{"compound": "interstitial H in amorphous Ga-Zn oxide (Ga:Zn = 5:1)", "system": "174-atom sample no. 2", "method": "r2SCAN + transition-state theory", "remark": "a learned potential made the glass; not checked against measurements", "DH/DD at 100 °C": 2.5, "DH/DD at 200 °C": 1.8, "DH/DD at 300 °C": 1.5, "DH/DD at 400 °C": 1.4}